Compound, Space group, Functional, Result
Y3CI3, P-31m, DFT-r2SCAN, energy above the convex hull of competing phases 51 meV atom⁻¹
Li5MgSnSb, R3m, r²SCAN+rVV10, energy above the convex hull of competing phases 16 meV atom⁻¹
Cs2WS4, Pm, r²SCAN+rVV10, energy above the convex hull of competing phases 35 meV atom⁻¹
GdGaAl, P-6m2, DFT-r2SCAN, energy above the convex hull of competing phases 28 meV atom⁻¹; density of states at the Fermi energy 0.41 per eV per atom
FePO4, C222, DFT-r2SCAN, energy above the convex hull of competing phases 37 meV atom⁻¹
Th2Ni3S2, P21/m, DFT-r2SCAN, energy above the convex hull of competing phases 62 meV atom⁻¹; density of states at the Fermi energy 0.46 per eV per atom
Na4HgBi2, R-3m, DFT-PBE, energy above the convex hull of competing phases 29 meV atom⁻¹; density of states at the Fermi energy 0.011 per eV per atom
Ga2AlTe3, C2/m, r²SCAN+rVV10, energy above the convex hull of competing phases -6 meV atom⁻¹
Mg2ScRuO6, P1, DFT-r2SCAN, energy above the convex hull of competing phases 17 meV atom⁻¹; cohesive energy of the solid 5.61 eV atom⁻¹
CaBiO2Br, P21/m, r²SCAN+rVV10, energy above the convex hull of competing phases -68 meV atom⁻¹; cohesive energy of the solid 4.53 eV atom⁻¹
Rb2PtC2, P-3m1, r²SCAN+rVV10, energy above the convex hull of competing phases -34 meV atom⁻¹
BiFeO3, Cm, DFT-r2SCAN, energy above the convex hull of competing phases 4 meV atom⁻¹
Na2NiRhO6, C2/c, r²SCAN+U, energy above the convex hull of competing phases 61 meV atom⁻¹
Mn2Ir2Al, I4/mmm, DFT-r2SCAN, energy above the convex hull of competing phases 28 meV atom⁻¹; density of states at the Fermi energy 0.24 per eV per atom
CsK2RhF6, R3m, DFT-r2SCAN, energy above the convex hull of competing phases 18 meV atom⁻¹
Ge3O4F4, Pm, r²SCAN+rVV10, energy above the convex hull of competing phases 39 meV atom⁻¹
Cr2IrN, P-6m2, DFT-r2SCAN, energy above the convex hull of competing phases 75 meV atom⁻¹
Li9Mg3Ge4, Pmm2, DFT-PBE, energy above the convex hull of competing phases 23 meV atom⁻¹
La2Cd3Pb3, Pmmm, DFT-r2SCAN, energy above the convex hull of competing phases 8 meV atom⁻¹
Ba3SrCuO5, Cmcm, DFT-r2SCAN, energy above the convex hull of competing phases 40 meV atom⁻¹
Ca3MnO4, Cmc21, r²SCAN+rVV10, energy above the convex hull of competing phases 29 meV atom⁻¹
CsCoS2, Immm, DFT-r2SCAN, energy above the convex hull of competing phases 2 meV atom⁻¹
NaBeSb, P-6m2, HSEsol, energy above the convex hull of competing phases 29 meV atom⁻¹
RbScInSe3, C2/m, r²SCAN+rVV10, energy above the convex hull of competing phases 34 meV atom⁻¹